DFT-PBEsol gives a random distribution of silicon vacancies in tantalum disilicide (TaSi$_{2}$) (space group P6$_{2}$22) (5% of Si sites, equivalent to 3.2 per 100 total lattice sites) a smallest nearest-neighbour separation between tantalum atoms of 3.14 Å, a d$_{min}$(Ta–Si) of 2.55 Å and a smallest nearest-neighbour separation between silicon atoms of 2.47 Å.